When an isolated slab with 2 metal-atom layers built from bulk P42/nmc HfO$_2$ in the (101) orientation (indices based on a 3.6 × 3.6 × 5.2 Å unit cell, F substituted for 4 O per 45 Å² on each face, 2 F per O removed) is calculated with r2SCAN on r2SCAN+rVV10 geometries (remark: not checked against measurements; the film left that phase as it relaxed, and what it became depends on the search; the phase may yet survive in DFT), the excess energy per surface area (mean of both faces, relative to the crystal and free HF and H2O at 0 K) is -1.341 J/m², the energy relative to the bulk monoclinic (P21/c) phase and free HF and H2O at 0 K is -787.8 meV per cation, the energy change from the bare film (per O replaced by 2 F, taking up HF and giving off H2O, negative if favorable) is -1.806 eV and the magnitude of the difference between its faces' vacuum levels is 0.00 eV. We ran LDA on r2SCAN+rVV10 geometries on a freestanding Hf$_{0.5}$Zr$_{0.5}$O$_2$ membrane with (111) faces and 5 cation layers, derived from the polar oIII polymorph (Pca2_1) (polar axis c, Hf and Zr in alternate planes, at -3% biaxial strain, bare, faces named by its polarization as cut) (remark: not checked against measurements; the film left that phase as it relaxed, and what it became depends on the search) and found that its excess energy per surface area (mean of both faces, relative to the equally strained crystal) is 1.341 J/m², its energy relative to the bulk monoclinic (P21/c) phase without strain is 435.2 meV per cation and its vacuum level at the polarization's positive face minus that at its negative face is 0.35 eV.